Computed values

Q: What does r²SCAN ΔSCF on r²SCAN+rVV10 geometries give for a surface Hf atom (bonded to 6 O, and to N of the adsorbate; 1.2 Å below the adsorbate-free surface's top heavy atom) beside reacted SiH2(NHtBu)2 (split into C4H12NSi (on Hf and O) and C4H10N (on Hf)) on pristine monoclinic HfO₂(1̄11) (coverage = 0.76/nm2) (remark: its lab check passed, but had no case like this; its calibration, in a metal, may not carry over; other products may be lower; less sure for a transition metal in a compound)?
A: The Hf 4f7/2 core-electron binding energy (CEBE) from the adsorbate-free substrate's vacuum level on a scale anchored to one measured line is 21.12 eV.